formula, space group, system, theory, remark, result
Mg4Ag5PdSn2, Cm, -, PET-MAD-S 1.6 (machine-learned potential), -, formation energy -0.23 eV per atom
ordered AgI0.25Cl0.75, No. 221, -, PBEsol, -, volume 22.1 Å³ per atom
ScGaAl2N4, No. 156, -1% [0001] uniaxial strain, r²SCAN+D3(BJ)-ATM, -, volume 11.5 Å³ per atom
RbSrAs, No. 129, -, PET-OMat-S (machine-learned potential), without LO-TO splitting, highest zone-center phonon 148 cm⁻¹
ScCuSi, No. 194, ε_biax = -1.6% in the (0001) plane, PBEsol, -, volume 15.2 Å³ per atom
CsRbMg3SiAs4, No. 3, shear strain of +3% between the [010] and [100] directions, HSE06, -, calculated band gap 1.74 eV
CsKLiSb, No. 160, -, PBEsol, -, shear modulus (Hill average) 5.06 GPa; Young's modulus (Hill average) 12.45 GPa; elastic constant C11 27.25 GPa; elastic constant C12 6.75 GPa; elastic constant C13 4.39 GPa
Y2ScInN4, No. 47, -, PBEsol, -, volume 13.2 Å³ per atom
AgCu2GaS4, No. 121, -, r²SCAN+D3(BJ), doubtful: it includes the strain energy of another functional's geometry, formation energy -0.46 eV per atom
Rb2PdF3I, No. 38, -, r2SCAN, -, volume 23.6 Å³ per atom
NaCa2TaO5, No. 71, -, r2SCAN, -, density 4.792 g/cm³; mean distance to the nearest neighbour 2.142 Å; lattice constant a 3.918 Å; lattice constant b 5.833 Å; lattice constant c 11.04 Å; mean distance from the Na site to its 10 nearest neighbours 2.917 Å
ScAlTa2O8, No. 10, -, LDA, -, calculated smallest direct gap 2.237 eV
KCd2BO3BrCl, No. 146, -, r2SCAN, without LO-TO splitting, highest zone-center phonon 1248 cm⁻¹
CoP, I41md, -, CHGNet 0.3.0 (machine-learned potential), doubtful: it relaxed to a cell whose proportions differ from the given one's by over 8%; without LO-TO splitting, highest zone-center phonon 341 cm⁻¹
CaAg2SiSe4, No. 121, -, HSE06, -, formation energy -0.80 eV per atom
Sc2S2Te, No. 71, ε_biax = +3% in the (100) plane, evGW0@PBEsol, -, calculated band gap 2.04 eV
Sr3S2Se, P-3m1, on the lattice of Ba3S2Se, HSE06, -, calculated band gap 3.40 eV
Be2CuInS4, No. 121, constrained to the Be2CuGaS4 lattice, GW (G0W0@PBEsol), -, calculated smallest direct gap 2.893 eV
CsKLiInCl6, P3m1, -, r2SCAN, -, density 2.990 g/cm³; mean distance to the nearest neighbour 2.718 Å; lattice constant a 7.211 Å; lattice constant c 6.247 Å; mean distance from Cs to its 12 nearest neighbours 3.700 Å; mean distance from K to its 12 nearest neighbours 3.717 Å
NaCaAt3, No. 194, P = 1 GPa, r2SCAN, -, lowest optical phonon at the zone centre (negative if imaginary) -76.04 cm⁻¹; mean electronic relative permittivity 3.818; long-wavelength refractive index (mean over directions) 1.954
zirconium ditelluride, No. 166, ε_biax = -0.5% in the (0001) plane, r²SCAN+D3(BJ), without LO-TO splitting, highest zone-center phonon 217 cm⁻¹
ordered Mg0.5Cd0.5Te, No. 122, -, r2SCAN, -, formation energy -0.81 eV per atom
α-germanium telluride, -, ε_biax = +1% in the (0001) plane, PBEsol, -, "energy relative to the unstrained cell 1.610 meV/atom; mean in-plane stress, positive in tension 0.976 GPa"
CdAs2PbO6, No. 146, -, r2SCAN, without LO-TO splitting, highest zone-center phonon 767 cm⁻¹
ordered InAs0.8Sb0.2, No. 82, -, PET-OMat-S (machine-learned potential), without LO-TO splitting, highest zone-center phonon 205 cm⁻¹
Ni5Al3, No. 229, -, MACE-MPA-0 (machine-learned potential), without LO-TO splitting, highest zone-center phonon 354 cm⁻¹
SrCaRh3Mg, No. 160, -, BEEF-vdW, -, volume 20.1 Å³ per atom
Fr2NaAlF6, No. 225, -, LDA+SOC, doubtful, hole mass (harmonic mean over directions) 1.197 m_e
RbGaGeBrCl5, No. 1, -, PBEsol+D3(BJ), doubtful, hole mass (harmonic mean over directions) 4.167 m_e
In4Al3As2Sb5, No. 160, +1% [0001] uniaxial strain, PBEsol, -, "energy relative to the unstrained cell 0.779 meV/atom; uniaxial stress, positive in tension 0.823 GPa"
LaHf2NbO8, No. 82, -, HSE06, -, volume 12.3 Å³ per atom
CuAl7, Pmmm, -, HSE06, -, volume 15.7 Å³ per atom